DFT results

Within PET-OMAD-S (machine-learned potential), pyrite-type GeN2 in No. 205 is found to have an isotropic shear modulus μ (Hill approximation) of 232.1 GPa, a VRH-averaged elastic modulus E of 522.1 GPa, an elastic stiffness coefficient c11 of 501.0 GPa, an elastic stiffness coefficient c12 of 97.26 GPa, an elastic stiffness coefficient c44 of 254.7 GPa and a Poisson's ratio (Voigt–Reuss–Hill average) of 0.125.
Within SevenNet-0 (machine-learned potential), rhombohedral RbAuICl in No. 160 is found to have an isotropic shear modulus μ (Hill approximation) of 0.77 GPa, a VRH-averaged elastic modulus E of 2.21 GPa, a Poisson's ratio (Voigt–Reuss–Hill average) of 0.437, a polycrystalline longitudinal sound velocity of 1.389 km s⁻¹, a transverse acoustic velocity v_T in polycrystalline form of 0.465 km s⁻¹ and an elastic Debye temperature θ_D of 42.25 K.
Within PBEsol, monoclinic Sr4CdHgP2As2 in No. 6 is found to have an isotropic shear modulus μ (Hill approximation) of 15.55 GPa, a VRH-averaged elastic modulus E of 40.81 GPa, a Poisson's ratio (Voigt–Reuss–Hill average) of 0.312, a polycrystalline longitudinal sound velocity of 3.360 km s⁻¹, a transverse acoustic velocity v_T in polycrystalline form of 1.754 km s⁻¹ and an elastic Debye temperature θ_D of 190.7 K.
Within MACE-MPA-0 (machine-learned potential), rhombohedral W4Mo3 in No. 160 is found to have an isotropic shear modulus μ (Hill approximation) of 137.4 GPa, a VRH-averaged elastic modulus E of 363.6 GPa, an elastic stiffness coefficient c11 of 517.7 GPa, an elastic stiffness coefficient c12 of 247.3 GPa, an elastic stiffness coefficient c13 of 261.6 GPa and an elastic stiffness coefficient c33 of 509.5 GPa.
tetragonal Hf2TiInC in No. 123 was studied in PET-OMat-S (machine-learned potential), where its isotropic shear modulus μ (Hill approximation) equals 77.32 GPa, its VRH-averaged elastic modulus E equals 196.4 GPa, its elastic stiffness coefficient c11 equals 269.6 GPa, its elastic stiffness coefficient c12 equals 81.56 GPa, its elastic stiffness coefficient c13 equals 79.83 GPa and its elastic stiffness coefficient c33 equals 258.6 GPa.
triclinic BiSb5WO12 in No. 1 was studied in MACE-MPA-0 (machine-learned potential), where its isotropic shear modulus μ (Hill approximation) equals 12.53 GPa, its VRH-averaged elastic modulus E equals 30.82 GPa, its maximum phonon frequency at Γ (simulation cell) equals 806.5 cm^-1, its ΔH_mix relative to Bi6WO12 (R-3) and Sb6WO12 (R-3) equals 2.452 meV per atom, its Poisson's ratio (Voigt–Reuss–Hill average) equals 0.229 and its polycrystalline longitudinal sound velocity equals 2.421 km s⁻¹.
K3F2Cl in P-3m1 was studied in PET-MAD-S 1.6 (machine-learned potential), where its isotropic shear modulus μ (Hill approximation) equals 13.76 GPa, its VRH-averaged elastic modulus E equals 35.40 GPa, its elastic stiffness coefficient c11 equals 44.53 GPa, its elastic stiffness coefficient c12 equals 16.57 GPa, its elastic stiffness coefficient c13 equals 22.31 GPa and its elastic stiffness coefficient c33 equals 37.31 GPa.
Ba3PdO4 in I4/mmm was studied in PET-MAD-S 1.6 (machine-learned potential), where its isotropic shear modulus μ (Hill approximation) equals 26.87 GPa, its VRH-averaged elastic modulus E equals 73.26 GPa, its elastic stiffness coefficient c11 equals 202.2 GPa, its elastic stiffness coefficient c12 equals 111.9 GPa, its elastic stiffness coefficient c13 equals 28.23 GPa and its elastic stiffness coefficient c33 equals 121.5 GPa.
monoclinic MgPb4Te3SSe in No. 8 was studied in PET-OMAD-S (machine-learned potential), where its isotropic shear modulus μ (Hill approximation) equals 21.17 GPa, its VRH-averaged elastic modulus E equals 54.70 GPa, its maximum phonon frequency at Γ (simulation cell) equals 188.6 cm^-1, its ΔH_mix relative to MgPb4S4Se (C2/m) and MgPb4Te4Se (C2/m) equals 13.64 meV per atom, its Poisson's ratio (Voigt–Reuss–Hill average) equals 0.292 and its polycrystalline longitudinal sound velocity equals 3.064 km s⁻¹.
hexagonal SrCd2Al3 in No. 191 was studied in PET-OMAD-S (machine-learned potential), where its isotropic shear modulus μ (Hill approximation) equals 24.02 GPa, its VRH-averaged elastic modulus E equals 62.74 GPa, its elastic stiffness coefficient c11 equals 80.75 GPa, its elastic stiffness coefficient c12 equals 28.83 GPa, its elastic stiffness coefficient c13 equals 43.82 GPa and its elastic stiffness coefficient c33 equals 99.17 GPa.
Within PBEsol, tetragonal LiAlSiO4 in No. 82 is found to have an isotropic shear modulus μ (Hill approximation) of 39.50 GPa, a VRH-averaged elastic modulus E of 98.51 GPa, an elastic stiffness coefficient c11 of 102.0 GPa, an elastic stiffness coefficient c12 of 28.33 GPa and an elastic stiffness coefficient c13 of 56.30 GPa.
Within MACE-MPA-0 (machine-learned potential), cubic TiCr2Mn in No. 216 is found to have an isotropic shear modulus μ (Hill approximation) of 57.94 GPa, a VRH-averaged elastic modulus E of 157.0 GPa, an elastic stiffness coefficient c11 of 342.0 GPa, an elastic stiffness coefficient c12 of 99.45 GPa, an elastic stiffness coefficient c44 of 33.56 GPa and a Poisson's ratio (Voigt–Reuss–Hill average) of 0.355.
Sr2Ca4TeSeS4 in C2 was studied in PET-MAD-S 1.6 (machine-learned potential), where its isotropic shear modulus μ (Hill approximation) equals 33.76 GPa, its VRH-averaged elastic modulus E equals 83.01 GPa, its maximum phonon frequency at Γ (simulation cell) equals 246.7 cm^-1, its ΔH_mix relative to Sr2Ca4TeSe5 (C2) and Sr2Ca4TeS5 (C2) equals 3.616 meV per atom, its Poisson's ratio (Voigt–Reuss–Hill average) equals 0.229 and its polycrystalline longitudinal sound velocity equals 5.252 km s⁻¹.
Sc2CF2 in P-3m1 was studied in PET-MAD-S 1.6 (machine-learned potential), where its isotropic shear modulus μ (Hill approximation) equals 46.79 GPa, its VRH-averaged elastic modulus E equals 109.6 GPa, its elastic stiffness coefficient c11 equals 245.3 GPa, its elastic stiffness coefficient c12 equals 53.88 GPa, its elastic stiffness coefficient c13 equals 29.86 GPa and its elastic stiffness coefficient c33 equals 28.28 GPa.
Within PET-OMat-S (machine-learned potential), tetragonal Ti3ReAu2 in No. 123 is found to have an isotropic shear modulus μ (Hill approximation) of 57.84 GPa, a VRH-averaged elastic modulus E of 154.3 GPa, an elastic stiffness coefficient c11 of 234.7 GPa, an elastic stiffness coefficient c12 of 116.7 GPa, an elastic stiffness coefficient c13 of 128.1 GPa and an elastic stiffness coefficient c33 of 183.3 GPa.
Within GAM, tetragonal K2NaOBr in No. 123 is found to have an isotropic shear modulus μ (Hill approximation) of 15.14 GPa, a VRH-averaged elastic modulus E of 37.05 GPa, an elastic stiffness coefficient c11 of 42.94 GPa, an elastic stiffness coefficient c12 of 9.16 GPa and an elastic stiffness coefficient c13 of 10.89 GPa.
hexagonal Zr2NbC in No. 187 was studied in SevenNet-0 (machine-learned potential), where its isotropic shear modulus μ (Hill approximation) equals 34.06 GPa, its VRH-averaged elastic modulus E equals 93.34 GPa, its elastic stiffness coefficient c11 equals 224.9 GPa, its elastic stiffness coefficient c12 equals 121.0 GPa, its elastic stiffness coefficient c13 equals 81.64 GPa and its elastic stiffness coefficient c33 equals 128.9 GPa.
hexagonal TaNb2AlB8 in No. 191 was studied in PET-OMAD-S (machine-learned potential), where its isotropic shear modulus μ (Hill approximation) equals 132.7 GPa, its VRH-averaged elastic modulus E equals 334.5 GPa, its elastic stiffness coefficient c11 equals 521.5 GPa, its elastic stiffness coefficient c12 equals 63.35 GPa, its elastic stiffness coefficient c13 equals 139.6 GPa and its elastic stiffness coefficient c33 equals 368.5 GPa.
monoclinic CsRbCaThSe4 in No. 10 was studied in PET-MAD-S 1.6+D3(BJ) (machine-learned potential), where its isotropic shear modulus μ (Hill approximation) equals 26.07 GPa, its VRH-averaged elastic modulus E equals 63.21 GPa, its maximum phonon frequency at Γ (simulation cell) equals 201.9 cm^-1, its ΔH_mix relative to Rb2CaThSe4 (P2/m) and Cs2CaThSe4 (P2/m) equals 1.676 meV per atom, its Poisson's ratio (Voigt–Reuss–Hill average) equals 0.212 and its polycrystalline longitudinal sound velocity equals 3.747 km s⁻¹.
AgTl2TaO4 in Cm was studied in SevenNet-l3i5 (machine-learned potential), where its isotropic shear modulus μ (Hill approximation) equals 8.38 GPa, its VRH-averaged elastic modulus E equals 22.87 GPa, its Poisson's ratio (Voigt–Reuss–Hill average) equals 0.364, its polycrystalline longitudinal sound velocity equals 2.236 km s⁻¹, its transverse acoustic velocity v_T in polycrystalline form equals 1.033 km s⁻¹ and its elastic Debye temperature θ_D equals 127.4 K.
Ag2In2Zr2Te3Se3 in Pm was studied in PET-MAD-S 1.6 (machine-learned potential), where its isotropic shear modulus μ (Hill approximation) equals 13.94 GPa, its VRH-averaged elastic modulus E equals 36.31 GPa, its maximum phonon frequency at Γ (simulation cell) equals 228.2 cm^-1, its ΔH_mix relative to AgInZrTe3 (P21/m) and AgInZrSe3 (P21/m) equals 24.61 meV per atom, its Poisson's ratio (Voigt–Reuss–Hill average) equals 0.303 and its polycrystalline longitudinal sound velocity equals 2.834 km s⁻¹.
AlNbO4 in Cmmm was studied in SevenNet-l3i5+D3(BJ) (machine-learned potential), where its isotropic shear modulus μ (Hill approximation) equals 105.6 GPa, its VRH-averaged elastic modulus E equals 272.3 GPa, its Poisson's ratio (Voigt–Reuss–Hill average) equals 0.290, its polycrystalline longitudinal sound velocity equals 8.576 km s⁻¹, its transverse acoustic velocity v_T in polycrystalline form equals 4.666 km s⁻¹ and its elastic Debye temperature θ_D equals 707.8 K.
tetragonal Sr2AlO4 in No. 139 was studied in HSE12s, where its isotropic shear modulus μ (Hill approximation) equals 65.98 GPa, its VRH-averaged elastic modulus E equals 168.4 GPa, its elastic stiffness coefficient c11 equals 191.5 GPa, its elastic stiffness coefficient c12 equals 90.84 GPa, its elastic stiffness coefficient c13 equals 81.96 GPa and its elastic stiffness coefficient c33 equals 240.2 GPa.
monoclinic Cu2B2STe3 in No. 5 was studied in optPBE-vdW, where its isotropic shear modulus μ (Hill approximation) equals 39.65 GPa, its VRH-averaged elastic modulus E equals 100.6 GPa, its maximum phonon frequency at Γ (simulation cell) equals 556.6 cm^-1, its Poisson's ratio (Voigt–Reuss–Hill average) equals 0.268, its polycrystalline longitudinal sound velocity equals 4.660 km s⁻¹ and its transverse acoustic velocity v_T in polycrystalline form equals 2.623 km s⁻¹.
Within MACE-MPA-0 (machine-learned potential), rhombohedral CoCrO3 in No. 148 is found to have an isotropic shear modulus μ (Hill approximation) of 85.83 GPa, a VRH-averaged elastic modulus E of 218.8 GPa, a Poisson's ratio (Voigt–Reuss–Hill average) of 0.275, a polycrystalline longitudinal sound velocity of 7.152 km s⁻¹, a transverse acoustic velocity v_T in polycrystalline form of 3.987 km s⁻¹ and an elastic Debye temperature θ_D of 618.1 K.
tetragonal BaCa3Zn2 in No. 99 was studied in PET-OMat-S (machine-learned potential), where its isotropic shear modulus μ (Hill approximation) equals 13.63 GPa, its VRH-averaged elastic modulus E equals 33.34 GPa, its elastic stiffness coefficient c11 equals 41.21 GPa, its elastic stiffness coefficient c12 equals 10.34 GPa, its elastic stiffness coefficient c13 equals 11.85 GPa and its elastic stiffness coefficient c33 equals 31.30 GPa.
CuHg2GaS4 in I-4 was studied in PBEsol, where its isotropic shear modulus μ (Hill approximation) equals 24.26 GPa, its VRH-averaged elastic modulus E equals 65.43 GPa, its elastic stiffness coefficient c11 equals 92.89 GPa, its elastic stiffness coefficient c12 equals 63.65 GPa, its elastic stiffness coefficient c13 equals 62.10 GPa and its elastic stiffness coefficient c33 equals 87.32 GPa.
Ta5W3N8 in C2/m was studied in MACE-MPA-0 (machine-learned potential), where its isotropic shear modulus μ (Hill approximation) equals 168.6 GPa, its VRH-averaged elastic modulus E equals 447.0 GPa, its maximum phonon frequency at Γ (simulation cell) equals 552.4 cm^-1, its Poisson's ratio (Voigt–Reuss–Hill average) equals 0.325, its polycrystalline longitudinal sound velocity equals 6.502 km s⁻¹ and its transverse acoustic velocity v_T in polycrystalline form equals 3.308 km s⁻¹.
Within PET-OMAD-S (machine-learned potential), MgZn2CdS3Se in Cm is found to have an isotropic shear modulus μ (Hill approximation) of 22.70 GPa, a VRH-averaged elastic modulus E of 60.80 GPa, a maximum phonon frequency at Γ (simulation cell) of 331.6 cm^-1, a ΔH_mix relative to MgCd3S3Se (Cm) and MgZn3S3Se (Cm) of 8.748 meV per atom, a Poisson's ratio (Voigt–Reuss–Hill average) of 0.339 and a polycrystalline longitudinal sound velocity of 4.732 km s⁻¹.
Mg3GeO in Imma was studied in MACE-MPA-0 (machine-learned potential) (remark: doubtful), where its isotropic shear modulus μ (Hill approximation) equals 46.52 GPa, its VRH-averaged elastic modulus E equals 116.8 GPa, its maximum phonon frequency at Γ (simulation cell) equals 403.5 cm^-1, its Poisson's ratio (Voigt–Reuss–Hill average) equals 0.255, its polycrystalline longitudinal sound velocity equals 6.408 km s⁻¹ and its transverse acoustic velocity v_T in polycrystalline form equals 3.674 km s⁻¹.
Within BEEF-vdW, cubic K4AuCl3 in No. 221 is found to have an isotropic shear modulus μ (Hill approximation) of 8.05 GPa, a VRH-averaged elastic modulus E of 20.42 GPa, an elastic stiffness coefficient c11 of 33.68 GPa, an elastic stiffness coefficient c12 of 5.15 GPa, an elastic stiffness coefficient c44 of 5.38 GPa and a Poisson's ratio (Voigt–Reuss–Hill average) of 0.268.
trigonal PbRe2O6 in No. 162 was studied in SevenNet-l3i5 (machine-learned potential), where its isotropic shear modulus μ (Hill approximation) equals 17.44 GPa, its VRH-averaged elastic modulus E equals 48.29 GPa, its elastic stiffness coefficient c11 equals 120.8 GPa, its elastic stiffness coefficient c12 equals 76.67 GPa, its elastic stiffness coefficient c13 equals 43.86 GPa and its elastic stiffness coefficient c33 equals 82.24 GPa.